Calculated properties

DFT (r2SCAN) run on orthorhombic ordered Hf₀.₅Ti₀.₅TaO₄ in Cmmm, no. 65 finished: electronic density of states near the Fermi level (within about 0.4 eV) = 0.302 states/eV per atom, spin polarization around the Fermi energy = 58.12 %, largest local magnetic moment (spin contribution) = 0.837 μB
DFT (PBEsol) run on HfVTi2O8 in Cmm2, +1% biaxial strain in the (100) plane (remark: doubtful: the average over energy may be far from the value at the Fermi level itself, and can even change the other way) finished: electronic density of states near the Fermi level (within about 0.4 eV) = 0.281 states/eV per atom
rVV10 run on trigonal AuGaSb₂Te₅ in P3̄m1, no. 164, ordering with P3̄m1 symmetry, 0% of pairs unlike finished: electronic density of states near the Fermi level (within about 0.4 eV) = 0.483 states/eV per atom, energy relative to the P3m1 ordering = 3.877 meV/atom
DFT (PBEsol) run on cubic gadolinium dodecaboride in Fm3̄m, no. 225 finished: electronic density of states near the Fermi level (within about 0.4 eV) = 0.087 states/eV per atom, spin polarization around the Fermi energy = -18.04 %, largest local magnetic moment (spin contribution) = 6.716 μB